{"formula": "amorphous Ta3N5", "case": "reaction Ta-N + H2 → Ta-H + H-N of one molecule with one Ta-N bond, at one 2.2 Å bond picked for a low transition state, with the attacked Ta bonded to 6 N, and the leaving N to 4 Ta at angles of 96°, 98° and 160° to the bond", "xc": "rev-vdW-DF2 on r2SCAN+rVV10 geometries", "remark": "barely checked against measurements; a learned potential made the glass; probably about 0.2 eV too low, to judge by coupled cluster on molecules; the search is unsure in glasses with a metal; the attacked bond doesn't fully break", "energy of the activated complex relative to the free gas and the bare glass [eV]": 0.91, "barrier height from the molecule's lowest-energy configuration adjacent to the bond [eV]": 0.34}
{"formula": "(2×1)-reconstructed Si(100) surface with each dimer atom capped by a single H", "case": "etch step (*Si)2(*SiH)SiH + Br(g) → (*Si)2(*SiH)Si• + HBr(g) (Br• taking H), 1.18 nm² cell", "xc": "rev-vdW-DF2//r2SCAN+rVV10", "remark": "r2SCAN+rVV10 missed its lab check on barriers; a barrierless path may exist; a lower path may exist; semilocal DFT tends to lower or remove radicals' barriers; the saddle may be that of another motion; without the halogen atom's spin-orbit coupling", "saddle-point energy relative to the separated-reactant asymptote [eV]": -0.87}
{"formula": "Si40O40N18C10H14 model of amorphous SiOCN with 11 at.% hydrogen", "case": "reaction Si-N + CH3OH → Si-OCH3 + H-N of one molecule with one Si-N bond, at one 1.78 Å bond picked as typical, with the attacked Si bonded to 1 O, 2 N and 1 C, and the leaving N to 3 Si at angles of 109° and 126° to the bond", "xc": "r2SCAN on r2SCAN+rVV10 geometries", "remark": "barely checked against measurements; the glass is a bond-switching model; probably about 0.2 eV too low, to judge by coupled cluster on molecules; the attacked bond doesn't fully break; a higher saddle may lie on the way", "energy of the activated complex relative to the free gas and the bare glass [eV]": 2.48, "barrier height from the molecule's lowest-energy configuration adjacent to the bond [eV]": 2.31}
{"formula": "amorphous Hf2Si2O5N2", "case": "reaction Hf-N + H2 → Hf-H + H-N of one molecule with one Hf-N bond, at one 2.22 Å bond picked as typical, with the attacked Hf bonded to 3 O and 4 N, and the leaving N to 4 Hf at angles of 94°, 112° and 113° to the bond", "xc": "rev-vdW-DF2 on r2SCAN+rVV10 geometries", "remark": "barely checked against measurements; a learned potential made the glass; other bonds change too; probably about 0.2 eV too low, to judge by coupled cluster on molecules; the search is unsure in glasses with a metal; the attacked bond doesn't fully break; includes a lasting rearrangement of the glass", "energy of the activated complex relative to the free gas and the bare glass [eV]": 1.84}
{"formula": "amorphous Si40O70 cell representing SiOₓ at x = 1.75", "case": "reaction Si-Si + NH3 → Si-NH2 + H-Si of one molecule with one Si-Si bond, at one 2.37 Å bond picked for a low transition state, with the attacked Si bonded to 3 O and 1 Si, and the leaving Si to 3 O and 1 Si at angles of 107°, 110° and 112° to the bond", "xc": "rev-vdW-DF2 on r2SCAN+rVV10 geometries", "remark": "barely checked against measurements; the glass is a bond-switching model; probably about 0.2 eV too low, to judge by coupled cluster on molecules", "energy of the activated complex relative to the free gas and the bare glass [eV]": 1.29, "barrier height from the molecule's lowest-energy configuration adjacent to the bond [eV]": 1.90}
{"formula": "low-k organosilicate glass (SiCOH) with a 1:3 CH3:Si ratio (Si30C10O55H30 supercell)", "case": "reaction Si-O + HBr → Si-Br + H-O of one molecule with one Si-O bond, at one 1.63 Å bond picked for a low product, with the attacked Si bonded to 3 O and 1 C, and the leaving O to 2 Si at an angle of 151° to the bond", "xc": "r2SCAN on r2SCAN+rVV10 geometries", "remark": "barely checked against measurements; the glass is a bond-switching model; probably about 0.2 eV too low, to judge by coupled cluster on molecules", "energy of the activated complex relative to the free gas and the bare glass [eV]": 1.29, "barrier height from the molecule's lowest-energy configuration adjacent to the bond [eV]": 0.93}
{"formula": "amorphous-phase GeSe", "case": "reaction Ge-Ge + NH3 → Ge-NH2 + H-Ge of one molecule with one Ge-Ge bond, at one 2.6 Å bond picked as typical, with the attacked Ge bonded to 3 Se and 1 Ge, and the leaving Ge to 2 Se and 1 Ge at angles of 94° and 103° to the bond", "xc": "PBE0-D3(BJ) on r2SCAN+rVV10 geometries", "remark": "barely checked against measurements; a learned potential made the glass; probably about 0.2 eV too low, to judge by coupled cluster on molecules; the attacked bond doesn't fully break", "energy of the activated complex relative to the free gas and the bare glass [eV]": 2.40}
{"formula": "borosilicate glass with four B to 15 Si (modelled as Si30B8O72)", "case": "reaction B-O + HCl → B-Cl + H-O of one molecule with one B-O bond, at one 1.36 Å bond picked as typical, with the attacked B bonded to 3 O, and the leaving O to 1 B and 1 Si at an angle of 149° to the bond", "xc": "r2SCAN+rVV10", "remark": "barely checked against measurements; the glass is a bond-switching model; probably about 0.2 eV too low, to judge by coupled cluster on molecules; the attacked bond doesn't fully break", "energy of the activated complex relative to the free gas and the bare glass [eV]": 0.82, "barrier height from the molecule's lowest-energy configuration adjacent to the bond [eV]": 1.10}